crystal & symmetry & system & functional & near-Fermi-level density of states (DOS, window half-width ≈ 0.2 eV) [states/eV per atom] \\
\hline
ThCr2Si2-type BaRu2As2 & I4/mmm & (101) surface, 11.9 Å film & r2SCAN meta-GGA & 0.592 \\
rock-salt hafnium(IV) carbide & Fm-3m & - & GGA-PBE & 0.132 \\
In2B & Pnnm & (001) surface, 3.8 Å film & GGA-PBE & 0.455 \\
WGeSi & Cmcm & (001) surface, 4.6 Å film & GGA-PBEsol & 0.878 \\